When the (121) surface of Cu4AlS5 (I-4) is calculated with r2SCAN, the surface formation energy is 0.62 J/m2.
We ran r2SCAN+U on triclinic LaGdCuTiO₆ (P-1) and found that its lowest Γ-point optical vibrational wavenumber is 69 cm-1.
We ran HSE06 with spin-orbit coupling on orthorhombic SrLa₂Ta₂O₃N₄ (Cmc2₁) and found that its HSE06 band gap including spin-orbit coupling is 1.77 eV, its VBM spin splitting (HSE06) is 98 meV, its HSE06 spin splitting at the conduction band minimum is 2 meV, its HSE06 k-linear spin-splitting coefficient at the CBM is 0.16 eV Å, its Rashba contribution to the spin texture at the conduction band edge (HSE06) is 45 % and its fraction of the CBM spin texture along a single axis (HSE06) is 100 %.
When the (100) surface of Ti8NbGa2SbH3 (P4/mmm) is calculated with PBEsol, the surface formation energy is 1.83 J/m2.
We ran r2SCAN+U on triclinic HfW₂₄O₅₀ (P1) and found that its cell volume per atom is 11.1 Å³/atom.
When ErSCl (Pmmn) is calculated with r2SCAN+rVV10, the formation enthalpy is -2.55 eV atom⁻¹.
When chalcopyrite MgSnSb₂ is calculated with HSE06, the calculated band-gap energy is 1.03 eV.
When hexagonal CoAu₃ (P-6m2) is calculated with r2SCAN, the cell volume per atom is 16.3 Å³/atom.
When Ca2Mg2Cu6Zn9 (R-3m) is calculated with r2SCAN, the elastic modulus is 109 GPa.
When rhombohedral La₂SnO₂S₂ (R-3m) is calculated with the RPA on the rivals' mixture (on r2SCAN's orbitals), the ΔE_RPA relative to the competing phase mixture is 54 meV per atom.
We ran r2SCAN on tetragonal RuIn₃ (P4₂/mnm) and found that its cell volume per atom is 22.5 Å³/atom.
When monoclinic Lu₂Zr₄O₁₁ (Cm) is calculated with r2SCAN, the ρ is 7.24 g/cm^3, the decomposition energy ΔEd (compound minus competing phases) is 3 meV per atom and the E_coh per atom is 7.47 eV atom⁻¹.